Computed values

aqueous cleavage of the Si-O bond of Si(CH3)-O at a corner of the cage Si4O6, whose other corners bear H (a cluster model of a low-k organosilicate) by water, alternative associative route rather than the lowest found, in neat water with 3 additional explicit waters | r2SCAN-D4/SMD//B3LYP-D4 (remark: this method missed its lab check) | activation free energy at 25 °C (largest rise from the reactants or any earlier minimum) 86.2 kJ/mol
C15b Cu5Zr, r2SCAN lattice parameters and atomic positions | HSE06 + Boltzmann transport with a constant mean free path (remark: the same calculation in r2SCAN missed its lab check; the mean Hall coefficient's sign depends on the scattering that is assumed) | Hall carrier concentration n_H at 295 K (from the magnitude of the mean R_H) 4.31 ×10²² cm⁻³ | ratio of Hall mobility to mean free path (in nm) at 295 K 1.32 cm2/V·s
gaseous PtS, name: platinum monosulfide | ωB97M-V//ωB97X-D3(BJ) (remark: not checked against measurements; includes a large, rough spin-orbit shift) | vertical electron affinity (VEA) 2.10 eV | EA_adiab 2.13 eV | vertical detachment energy of the anion 2.18 eV
amorphous In2O3, In atom (with a share of the trapped electrons; neighbours O at 2.12, 2.17, 2.23 and 2.30 Å; nearest metal In at 3.02 Å; 2.59 Å from the defect) at interstitial H (charge -1; as a hydroxyl; nearest metals In at 2.6 Å, In at 2.7 Å, In at 2.7 Å, In at 2.8 Å and In at 2.9 Å) | HSE06 ΔSCF on r2SCAN geometries (remark: not checked against measurements; a learned potential made the glass; it may ionize in a larger cell; metals trap two of the electrons, and in HSE06 such forms are almost never as stable as charge +1; without the cell's charged background, about 0.2 eV higher per unit of positive charge) | In 3d chemical shift in binding energy, referenced to the average of all In sites in the defect-free film -0.55 eV
gas-phase ion-pair formation e⁻ + SiPhF3 → SiPhF2⁺ + F⁻ + e⁻ | ωB97M-V//ωB97X-D3(BJ) (remark: not checked against measurements) | thermochemical threshold E_th(0 K) 10.65 eV
GaN (P63mc, No. 186), WZ, (0001)[2-1-10] shear loading, other σ_ij = 0 | r²SCAN | ρv² of the slowest elastic wave under 28% shear strain 18.1 GPa
ZnGaInO4 (P2/m, No. 10), interstitial Ga (Ga_i), ordered cation arrangement, net magnetization 0 μB (q = +3), 1 μB (q = +2), local-minimum rather than ground-state structure for q = +3 | DD-r2SCAN + one-dimensional multiphonon theory with HSE06 coupling (remark: the same atoms are lower as another defect; one charge is never the lowest (negative U); from an extrapolated curve; near or past the s-wave limit, so it only shows fast capture; such values missed their lab check badly, and real capture can be far faster) | σ_n (direct multiphonon, 300 K, q = +3) 1.9e-11 cm²
interstitial N at the metastable form of the coincidence interface of Al-terminated θ-CuAl2(001) with N-terminated WC-type TaN(0001), areal solute density 1/1.08 nm⁻², commensurate 3:15 surface cells, θ = 15°, ε(TaN) = 0.1%, -3.7% | RPBE (remark: the same calculation in r2SCAN missed its lab check; an idealized interface, with no sites tried inside the TaN; the clean interface may be only metastable; a lower structure may exist; the fracture surfaces are metastable; the conductor would break within itself first) | change in Griffith work of interfacial separation per solute atom (Rice-Wang, negative if embrittling), solute on the CuAl2 fracture surface 0.06 eV
Si (Fd-3m, No. 227), ordered alloy with As substituting for 1 of 8 Si atoms, Si7As (P-43m), uncharged cell, pure shear stress on (111) along [11-2], other stresses zero | r²SCAN | E_strain at shear strain γ = 21% 56.6 meV/atom | E_strain at shear strain γ = 24.5% 77.9 meV/atom | E_strain at shear strain γ = 28% 103.7 meV/atom | E_strain at shear strain γ = 31.5% 133.8 meV/atom | E_strain at shear strain γ = 35% 167.4 meV/atom | E_strain at shear strain γ = 38.5% 202.8 meV/atom
gas-phase dissociative attachment (e + LaCl2(SH) → SH⁻ + LaCl2) | r2SCAN-D4//ωB97X-D3(BJ) (remark: not checked against measurements) | thermochemical threshold E_th(0 K) 1.69 eV
Cl occupying the oxygen site in amorphous 2:1:1 In-Ga-Zn oxide, O site with bond lengths of 1.99, 2.02 Å (O–Zn) and 2.15, 2.17 Å (O–In) before defect formation, ε_F at the CBM, μ = ½E(Cl2) and ½E(O2) | HSE06 (relaxed in HSE06) (remark: a learned potential made the glass; not checked against measurements; one site in one model) | ΔE_f (charge +1) 1.89 eV
gas-phase ion-pair formation e⁻ + tBu → Me2C=CH2⁺ + H⁻ + e⁻, parent molecule: tert-butyl radical | PBE0-D3(BJ)//ωB97X-D3(BJ) (remark: not checked against measurements) | thermochemical threshold E_th(0 K) 9.89 eV
gas-phase fragmentation [RuCl2(CO)]⁺ → [RuCl2]⁺ + CO | ωB97M-V//ωB97X-D3(BJ) (remark: not checked against measurements; a ground state's spin is unsure) | fragmentation energy at 0 K 1.63 eV
gaseous GaCl2I, name: dichloroiodogallium | PBE0-D3(BJ)//ωB97X-D3(BJ) | vertical ionization energy 10.17 eV
Cu–Hf pair (neutral atoms, isolated), lowest-energy spin-unrestricted solution found | scalar-relativistic r2SCAN (remark: spin-contaminated, so the true ground state's may differ) | net unpaired electron count at an internuclear distance of 2 Å 1 | net unpaired electron count at an internuclear distance of 2.2 Å 1
the gas-phase dissociation Zr(CH2Ph)Cl3⁺ (rearranged) → ZrCl3 + CH2Ph⁺ | ωB97M-V//ωB97X-D3(BJ) (remark: not checked against measurements) | fragmentation energy at 0 K 2.31 eV